Computed values

We ran r2SCAN+rVV10 on the etch step (*Ge)2(*GeH)Ge(SH) + HF(g) → (*Ge)2(*GeH)GeF + H2S(g) (HF replacing SH) on Ge(100)-(2×1) fully covered by SH–Ge–Ge–H dimers, all oriented the same way within the row (at the Ge that starts bonded to S at 2.27, Ge at 2.45, Ge at 2.46 and Ge at 2.51 Å, whose 2.27 Å bond breaks, 1.28 nm² cell) and found that its Ge-F distance at the transition state (a bond that the reaction forms) is 2.15 Å, its S-H distance at the transition state (a bond that the reaction forms) is 1.41 Å, its scissile F–H bond length in the transition structure is 1.54 Å, its scissile Ge–S bond length in the transition structure is 2.55 Å and its TS imaginary frequency (lower bound) is 332 cm⁻¹.